DFT results

## Ir2CoAl3 [P4/mmm]
LDA results
heat of formation: -0.88 eV/atom

## TiRu$_2$CN$_2$ [P$\bar{3}$m1]
r2SCAN+SOC results
heat of formation: -0.16 eV/atom

## Rh2PtAl [P4/mmm]
N12 results
heat of formation: -0.55 eV/atom

## Sn$_4$Pb$_2$SiC [I$\bar{4}$]
HSE06 results
heat of formation: 0.45 eV/atom

## PtS$_2$Cl$_2$ [C2/m]
LAK results
remark: doubtful: it includes the strain energy of another functional's geometry
heat of formation: -0.52 eV/atom

## Ga$_4$CN$_2$O [I$\bar{4}$2m]
r²SCAN results
heat of formation: -0.70 eV/atom

## Au$_2$SiSe$_3$ [Cc]
PBEsol results
heat of formation: -0.14 eV/atom

## FeRu$_3$Ga$_{12}$ [Amm2]
r²SCAN results
heat of formation: -0.32 eV/atom

## Ti$_3$Cu [P4/mmm]
RPA@r2SCAN results
heat of formation: -0.07 eV/atom

## LiNaAg$_2$I$_4$ [I$\bar{4}$2m]
optB88-vdW results
heat of formation: -1.02 eV/atom

## KLiSeO$_4$ [F$\bar{4}$3m]
r²SCAN results
heat of formation: -1.53 eV/atom

## CaO
PBEsol results
heat of formation: -3.07 eV/atom
experiment: formation enthalpy = -151.9 kcal/mol, or -3.294 eV/atom (rock-salt, 298 K)

## Ba$_2$AgO$_2$Cl [R$\bar{3}$m]
r²SCAN results
remark: doubtful: it includes the strain energy of another functional's geometry
heat of formation: -2.28 eV/atom

## NaZrPO$_5$ [C2/c]
HSE06 results
remark: doubtful: it includes the strain energy of another functional's geometry
heat of formation: -2.89 eV/atom

## In2AlGaSe4 [I-42m]
LDA results
remark: doubtful: it includes the strain energy of another functional's geometry
heat of formation: -0.57 eV/atom

## WFeIrRh [I$\bar{4}$m2]
PET-OMat-S (machine-learned potential) results
heat of formation: -0.20 eV/atom

## D019 Ti$_3$Ga
TM results
remark: doubtful: it includes the strain energy of another functional's geometry
heat of formation: -0.37 eV/atom

## Rb$_2$TaSBr$_5$ [I4mm]
r2SCAN+rVV10 results
heat of formation: -1.71 eV/atom

## Sr$_2$MnMgO$_2$Se$_2$ [Cm]
PBEsol results
heat of formation: -1.92 eV/atom

## Sn2Se3S [Fmm2]
PBEsol results
heat of formation: -0.24 eV/atom

## Hf$_3$Sc$_2$Zn [P4/mmm]
r2SCAN+SOC results
heat of formation: -0.01 eV/atom

## ordered Mg$_{0.5}$Zn$_{0.5}$O [Pmc2$_1$]
r²SCAN results
heat of formation: -2.25 eV/atom

## Hf5Pd3 [P4/mmm]
SevenNet-0 (machine-learned potential) results
heat of formation: -0.56 eV/atom

## MgCu$_2$Ga$_2$S$_5$ [Cm]
PBEsol results
heat of formation: -0.76 eV/atom